Calculated properties

With PBEsol+DMFT, we obtain for LaCo4Ga in P-6m2 a long-time d-shell moment in the paramagnet (maximum over sites) of 0.750 Bohr magnetons and a largest equal-time local magnetic moment of any d shell of 1.601 Bohr magnetons.

With DFT (PBEsol), we obtain for a substitutional zinc impurity at the niobium site (Zn$_{\mathrm{Nb}}$) (6-fold site) in Nb$_3$Si$_2$ in P4/mbm, no. 127 (1 in 18) a DOS near E$_F$ (about ±0.4 eV) of 0.519 states/eV per atom.

Calculations on the (11$\bar{2}$0) facet of Al$_4$CuNi$_2$ in R$\bar{3}$m, no. 166 (10.1 Å film) with r2SCAN-L yield a work function φ of 4.61 eV.

With v2-sregTM, we obtain for an ultrathin sheet of OsNaOCl$_4$ in C2/m, no. 12 (1 layer) (remark: doubtful) a net magnetic moment μ of 0.07 μ_B/atom.

Calculations on Sb substituting for Bi in Ag2SnBiTe4 in P2/m (1 in 4) with r2SCAN meta-GGA yield an energy of substitution of 0.28 eV.

With vdW-DF3-opt1, we obtain for the (10$\bar{1}$0) facet of Sn$_2$Al$_3$PtCa$_3$ in P$\bar{6}$2m, no. 189 (12.5 Å film) a calculated energy band gap of 0.00 eV.

With DFT-LDA, we obtain for a substitutional carbon impurity at the oxygen site (C$_{\mathrm{O}}$) in Sn$_3$La$_5$O in P6$_3$/mcm, no. 193 (1 in 4) (remark: doubtful: it includes the strain energy of another functional's geometry) an energy of substitution of 6.23 eV.

With r2SCAN meta-GGA, we obtain for the (11$\bar{2}$0) facet of TlKO$_2$ in R$\bar{3}$m, no. 166 (5.2 Å film) a γ$_{surf}$ of 0.65 J m⁻².

With r2SCAN meta-GGA, we obtain for a neutral Si vacancy (site 4 of 11) in Ge4Si11C in Cm (32-atom cell, from the pure elements) (remark: doubtful: it includes the strain energy of another functional's geometry) an E$_{form}$ of 2.87 eV.

Calculations on the neutral vanadium vacancy (Vac$_{\mathrm{V}}$) in WV$_3$Ta$_2$ in R$\bar{3}$m, no. 166 (24-atom cell) with r2SCAN meta-GGA yield a DOS near E$_F$ (about ±0.4 eV) of 0.754 states/eV per atom.

Calculations on the (100) surface of FePt4Ni3 in I4/mmm (9.5 Å film) with r2SCAN meta-GGA yield a DOS near E$_F$ (about ±0.2 eV) of 0.885 states/eV per atom, a spin polarisation near the Fermi level of -59.58 % and a highest spin moment of any atom of 3.540 Bohr magnetons.

Calculations on a substitutional nickel impurity at the rhodium site (Ni$_{\mathrm{Rh}}$) in CoRh$_2$ScB in P4/mmm, no. 123 (1 in 12) with BEEF-vdW (remark: doubtful: it includes the strain energy of another functional's geometry) yield an energy of substitution of 0.50 eV.

With r2SCAN meta-GGA, we obtain for ordered In$_{0.75}$Al$_{0.25}$P$_{0.5}$As$_{0.5}$ in Fmm2, no. 42 a cell volume per atom of 25.5 Å3/atom.

With r2SCAN+D4, we obtain for the (11$\bar{2}$0) facet of ordered BaS$_{0.25}$Se$_{0.75}$ in R$\bar{3}$m, no. 166 (9.2 Å film) a γ$_{surf}$ of 0.71 J m⁻².

Calculations on Ca$_4$GeTe$_4$S in I4, no. 79 with TPSS yield a reciprocal of the direction-averaged inverse hole effective mass of 0.682 mₑ and an E$_{mix}$ (ref. Ca$_4$GeS$_5$ and Ca$_4$GeTe$_5$, both I4) of 26.12 meV atom⁻¹.

Calculations on the neutral copper vacancy (V$_{\mathrm{Cu}}$) in Cu$_4$Au in C2/m, no. 12 (30-atom cell) with r2SCAN meta-GGA yield a mean outward relaxation of the nearest neighbours around the defect of -0.016 Å and a maximum host-atom displacement of 0.100 Å.

With HSE06 hybrid DFT, we obtain for WCrCo2 in P4/mmm a DOS near E$_F$ (about ±0.4 eV) of 0.429 states/eV per atom.

Calculations on VNb$_2$S$_6$ in P$\bar{3}$1m, no. 162 with DFT-LDA (remark: doubtful: it includes the strain energy of another functional's geometry) yield an E$_{mix}$ (ref. VS$_2$ and NbS$_2$, both P$\bar{3}$m1) of 27.97 meV atom⁻¹.

Calculations on the (110) facet of rock-salt ZnO in Fm$\bar{3}$m, no. 225 (9.1 Å film) with HSE03 yield an electron affinity of 4.69 eV. Experimentally, ZnO (hexagonal, P63mc) has an electron affinity of 4.57 eV.

With DFT (PBEsol), we obtain for the neutral lanthanum vacancy (V$_{\mathrm{La}}$) in Al$_3$RhLa$_3$Ge$_2$ in P31m, no. 157 (27-atom cell) a DOS near E$_F$ (about ±0.4 eV) of 0.467 states/eV per atom.

Calculations on a (11-20) film of Mg2PbS3 (about 8 Å thick (on the ordered crystal's own axes), with Zn for the outermost Pb) with HSE03 yield an E$_{vac}$ − E$_{VBM}$ of 6.12 eV.

Calculations on a neutral palladium-on-tellurium antisite defect (Pd$_{\mathrm{Te}}$) in Pd$_5$MgTe in P4/mmm, no. 123 (28-atom cell) with r2SCAN meta-GGA yield a DOS near E$_F$ (about ±0.4 eV) of 0.593 states/eV per atom.

With PET-OMat-S+D3(BJ) (machine-learned potential), we obtain for the (010) facet of TaCuRb$_2$Se$_4$ in Fddd, no. 70 (10.4 Å film) a γ$_{surf}$ of 0.38 J m⁻².

Calculations on ordered Hf$_{0.75}$Ti$_{0.25}$O$_2$ in Immm, no. 71 with HSE06 hybrid DFT yield a calculated energy band gap of 4.30 eV.